DFT results

Calculations on Rb2AgCuF6 [Fm-3m] with DFT-PBE yield a density of 4.75 g/cm³, an energy above competing phases of -10 meV/atom, a cohesive energy of 3.44 eV/atom and a states at Fermi level of 0.12 per eV per atom.
Calculations on monoclinic Cs$_{3}$AgPt$_{2}$Te$_{4}$ [C2/m, No. 12] with DFT-r2SCAN yield a density of 6.70 g/cm³ and a cohesive energy of 3.32 eV/atom.
With r²SCAN+rVV10, we obtain for tetragonal potassium dihydrogen phosphate [I4cm, No. 108] a density of 2.26 g/cm³, an energy above competing phases of 42 meV/atom and a cohesive energy of 4.52 eV/atom. As measured, KH2PO4 (I-42d) has a density of 2.34 g/cm³ (single crystal, 293 K).
With DFT-r2SCAN, we obtain for hexagonal GdNi$_{3}$Al$_{2}$ [P6/mmm, No. 191] a density of 7.24 g/cm³, an energy above competing phases of 8 meV/atom, a cohesive energy of 4.76 eV/atom and a states at Fermi level of 0.46 per eV per atom.
Calculations on tetragonal CsAuO [I4/mmm, No. 139] with r²SCAN+rVV10 yield a density of 7.35 g/cm³, an energy above competing phases of -48 meV/atom and a cohesive energy of 3.43 eV/atom. Experiment gives CsAuO (tetragonal, KAgO type, I-4) a density of 7.21 g/cm³ (X-ray).
Calculations on orthorhombic Na$_{2}$CoIrO$_{4}$ [Imma, No. 74] with DFT-r2SCAN yield a density of 7.42 g/cm³ and a cohesive energy of 4.53 eV/atom.
With r²SCAN+rVV10, we obtain for rhombohedral CoMnS$_{2}$ [R3m, No. 160] a density of 3.85 g/cm³ and a cohesive energy of 4.43 eV/atom.
With DFT-r2SCAN, we obtain for cubic LiPd$_{2}$Sn [Fm-3m, No. 225] a density of 9.02 g/cm³, a cohesive energy of 3.90 eV/atom and a states at Fermi level of 0.37 per eV per atom.
Calculations on orthorhombic Rb$_{2}$Ni$_{3}$Te$_{4}$ [Fmmm, No. 69] with DFT-r2SCAN yield a density of 5.31 g/cm³, an energy above competing phases of 9 meV/atom and a cohesive energy of 3.26 eV/atom.
Calculations on cubic ScTaRu$_{2}$ [Fm-3m, No. 225] with DFT-r2SCAN yield a density of 11.22 g/cm³, a cohesive energy of 6.82 eV/atom and a states at Fermi level of 0.10 per eV per atom.
With DFT-PBE, we obtain for full-Heusler Fe2TiGe [Fm-3m] a density of 7.97 g/cm³, an energy above competing phases of -69 meV/atom and a cohesive energy of 5.19 eV/atom.
Calculations on tetragonal Hg$_{2}$BrCl [I4mm, No. 107] with r²SCAN+rVV10 yield a density of 7.55 g/cm³, an energy above competing phases of 3 meV/atom and a cohesive energy of 1.68 eV/atom.
Calculations on tetragonal BaLa$_{2}$Se$_{4}$ [I-42d, No. 122] with DFT-r2SCAN yield a density of 6.02 g/cm³, an energy above competing phases of 14 meV/atom and a cohesive energy of 5.22 eV/atom.
With DFT-r2SCAN, we obtain for orthorhombic NdCrS$_{3}$ [Pnma, No. 62] a density of 5.06 g/cm³ and an energy above competing phases of -13 meV/atom.
Calculations on trigonal Hg$_{3}$Te$_{2}$Se [P3$_{1}$, No. 144] with r²SCAN+rVV10 yield a density of 8.84 g/cm³, an energy above competing phases of 14 meV/atom and a cohesive energy of 1.83 eV/atom.
With DFT-PBE, we obtain for orthorhombic GdAu$_{4}$Si$_{2}$ [Cmmm, No. 65] a density of 12.68 g/cm³, an energy above competing phases of -49 meV/atom, a cohesive energy of 4.04 eV/atom and a states at Fermi level of 0.35 per eV per atom.
Calculations on tetragonal Tl$_{4}$PbTe$_{3}$ [I4/mcm, No. 140] with r²SCAN+rVV10 yield a density of 9.04 g/cm³, an energy above competing phases of -27 meV/atom and a cohesive energy of 2.90 eV/atom. As measured, it has a density of 9.07 g/cm³ (tetragonal, experimental density).
Calculations on Lu2ThO4F2 [P-3m1] with DFT-r2SCAN yield a density of 9.47 g/cm³, an energy above competing phases of 38 meV/atom and a cohesive energy of 7.17 eV/atom.
Calculations on post-perovskite sodium nickel fluoride with r²SCAN+U yield a density of 4.18 g/cm³.
Calculations on trigonal Li$_{3}$Zr$_{4}$As$_{5}$ [P-3m1, No. 164] with DFT-r2SCAN yield a density of 5.87 g/cm³, an energy above competing phases of 69 meV/atom, a cohesive energy of 4.58 eV/atom and a states at Fermi level of 0.28 per eV per atom.
Calculations on monoclinic Ta$_{2}$ReSeS$_{5}$ [Cm, No. 8] with r²SCAN+rVV10 yield a density of 7.60 g/cm³, a cohesive energy of 5.79 eV/atom and a states at Fermi level of 0.36 per eV per atom.
Calculations on monoclinic chromium(II) fluoride [P2$_{1}$/c, No. 14] with r²SCAN+rVV10 yield a density of 3.90 g/cm³, an energy above competing phases of 73 meV/atom and a cohesive energy of 4.55 eV/atom. Experiment gives it a density of 3.79 g/cm³ (298 K) and a cohesive energy of 4.75 eV per atom (heats of formation).
Calculations on orthorhombic KUNbO$_{6}$ [Pbcm, No. 57] with DFT-r2SCAN yield a density of 4.12 g/cm³, an energy above competing phases of 87 meV/atom and a cohesive energy of 6.26 eV/atom.
Calculations on triclinic Ru$_{2}$Br$_{5}$Cl$_{13}$ [P1, No. 1] with r²SCAN+rVV10 yield a density of 2.74 g/cm³, an energy above competing phases of 33 meV/atom and a cohesive energy of 2.32 eV/atom.